Computed values

Ga₂AlPSb₂ (space group I4̄m2) | GGA-PBEsol (remark: without LO-TO splitting) | top optical phonon: 353 cm⁻¹
ordered Ga₀.₂₅Al₀.₇₅As (space group P3̄m1) | GGA-PBEsol | energy of formation: -0.19 eV per atom